Simulation summary

Within DFT-r2SCAN, a self-localized electron in lithium orthoantimonate in P2/c is found to have a self-trapping energy of 0.50 eV, an E$_{c}$ − E$_{t}$ of 2.26 eV, a lattice deformation energy of 1.76 eV and a hopping barrier of 0.44 eV.

A self-trapped hole polaron in Sn$_{2}$PtRuTa$_{2}$ in I-42d was studied in DFT-r2SCAN (remark: no self-trapped carrier was found), where its self-trapping energy equals 0.00 eV.

A self-localized electron in AuAsOS in P2$_{1}$ was studied in DFT-r2SCAN, where its self-trapping energy equals 0.21 eV, its E$_{c}$ − E$_{t}$ equals 1.22 eV, its lattice deformation energy equals 1.01 eV and its hopping barrier equals 0.15 eV.

Within DFT-r2SCAN, a self-localized electron in lanthanum zinc titanate in P2$_{1}$/c is found to have a self-trapping energy of 0.64 eV, an E$_{c}$ − E$_{t}$ of 1.51 eV, a lattice deformation energy of 0.87 eV and a hopping barrier of 0.28 eV.